First-principles data

We ran PBEsol on HSE06 geometries on Zn on Si's site next to interstitial C in diamond cubic Si (Fd-3m) (charge -1, spin 1/2, about C2v symmetry, nucleus: Si with 1 C at 1.80 Å and 3 Si at 2.33 to 2.46 Å, 1.8 Å from the atom with the most spin, mean of 2 alike) (remark: a lower, rearranged state exists) and found that its Voronoi atomic spin population ρ is 0.017 electrons.